DFT results

PET-MAD (a learned potential) predicts that O hopping along O-Si⁴⁺-O at a Si(110)/SiO2 interface, model D (around 16: Si-O-Si 129° and 152°) has an energy change in the hop of 0.155 eV and a migration barrier of 1.12 eV. r²SCAN (VASP) predicts that oxygen adsorbed on a single atomic layer of ruthenium over osmium on palladium (111) subjected to +4% strain has a O adsorption energy at 1/4 ML of -3.35 eV, a O adsorption energy from 1/4 to 1/2 ML of -2.57 eV and a O adsorption energy from 1/2 to 1 ML of -2.15 eV. the mean of r²SCAN and BEEF-vdW predicts that O2 on Ru(0001) at -3% strain, with oxygen at 3/4 ML has a O2 dissociation barrier of 0.78 eV, a O2 dissociative adsorption energy of -2.18 eV and a work function before O2 arrives of 6.55 eV. PET-MAD (a learned potential) gives Si migration along the Si⁰-Si³⁺-O path at the Si(110)/SiO2 interface (model A, entry 8, Si-Si bond length 2.34 Å, Si-O-Si bond angle 134°) an energy change in the hop of -0.418 eV and a migration barrier of 0.35 eV. r2SCAN predicts that Sb_Si at the a-Ti0.50(Si,Ge)0.50/Si0.5Ge0.5 interface (layer 1, site 5, neighbors: 4 Ti + 2 Si, wide sample 4) has a volume added by the dopant of 12.4 Å³, an energy left once the dopant is taken out of 0.0019 eV and a volume change left once the dopant is taken out, in size of 0.067 Å³. r²SCAN (VASP, relaxed, spin orbit: False) predicts that the Sb_Si defect coordinated to 2 Ti and 3 Si at site 3 in plane 2 of Si/a-Ti0.50Si0.50 junction sample 9 has a segregation energy from the bulk of -0.336 eV, a shift of the electron barrier of -0.00265 eV and a volume added by the dopant of 11.7 Å³. LDA (VASP, on a learned potential's structure) predicts that the second variant of the Σ5 (100) twist boundary in copper with the compressed atom removed has a segregation energy per defect of -0.219 eV and a boundary energy of 1.78 J/m². PET-MAD (a learned potential, unrelaxed) gives silicon contacted by amorphous Ti0.33Si0.67 (sample 1) with P in place of Si at site 1 of plane 4 (4 neighboring Si atoms) a segregation energy from the bulk of -0.1 eV. r²SCAN (CP2K, relaxed) gives Be migration along O-Ge-O (Ge substituting for Si⁴⁺) at the Si(110)/SiO2 interface under +1.9% strain (model B, around site 8, Si-O-Si angles 129° and 139°) an energy change in the hop of 0.053 eV and a migration barrier of 0.937 eV. PET-MAD (a learned potential) predicts that oxygen on a monolayer of Fe on Rh(111) at +1% strain has a O adsorption energy at 1/4 ML of -4.96 eV, a O adsorption energy from 1/4 to 1/2 ML of -4.63 eV, a O adsorption energy from 1/2 to 1 ML of -4.13 eV and a upright O vibration at 1/4 ML of 459 cm⁻¹. PET-MAD (a learned potential) predicts that O hopping along Si²⁺-CH2(for O)-Si²⁺ at a Si(001)/SiO2 interface, model A (across 10: Si-O-Si 139°) has a formation energy relative to the atom in crystalline Si of 0.97 eV and a migration barrier of 1.07 eV. r2SCAN gives a (10-13) grain boundary in Ru with C in hole 1 and S for its roomy atom a segregation energy per defect of -1.19 eV, a boundary energy of -0.917 J/m², an excess volume of 1.10 Å and a specific resistance of 0.7523 fΩ m². kinetic Monte Carlo on the mean of r²SCAN and BEEF-vdW gives O/Re(0001) (1000 L O2 at 450 K) (remark: a saddle wasn't confirmed) an oxygen coverage of 0.74 ML. ωB97M-V (Psi4) predicts that the insertion channel of the GaH + H3Si-Cl reaction has a binding energy of the complex of 16.12 kJ/mol, an insertion barrier of 51.04 kJ/mol and a reaction energy of -100.74 kJ/mol. PET-MAD (a learned potential) gives a Σ27(115) CSL boundary in copper with an interstitial C atom in void 2 a segregation energy per defect of 0.143 eV and an excess volume of 0.493 Å. PET-MAD (a learned potential) gives a Σ9(114) grain boundary in Cu with O at interstitial site 1 and substitutional O at the loose site a segregation energy per defect of -0.5 eV, a boundary energy of 0.0938 J/m² and an excess volume of 0.788 Å.